Calculations on Al(CH₃)₂Cl* → Al(CH₃)Cl* + CH₃* on the (110) face of NiAl, Al/Ni-terminated, with 3.7 Cp nm⁻² preadsorbed (1.64 nm² cell) with r²SCAN+rVV10//rev-vdW-DF2 (remark: the same calculation in rev-vdW-DF2 missed its lab check on clean surfaces' barriers) yield a reaction barrier measured from the adsorbed reactant of 1.09 eV and an energy of the activated complex relative to the reactant in the gas phase of 0.28 eV.

Calculations on the bond-breaking step that turns adsorbed CH₃CCH into adsorbed CH₂CCH plus hydrogen adatom on Co/Si-terminated CoSi₂(110) with RPBE//rev-vdW-DF2 yield a reaction barrier measured from the adsorbed reactant of 1.30 eV and an energy of the activated complex relative to the reactant in the gas phase of -0.40 eV.